Computed values

- strontium magnesium tungstate (Sr2MgWO6) [No. 148]: r²SCAN density ρ 6.43 g/cm^3, cohesive energy (E_coh) 6.05 eV/atom
- Tb2MgS4 [No. 12]: r²SCAN+rVV10 density ρ 4.79 g/cm^3, formation energy with respect to competing phases 51 meV/atom; vs expt.: Tb2MgS4 (MnY2S4 type): density = 5.15 g/cm³ (X-ray)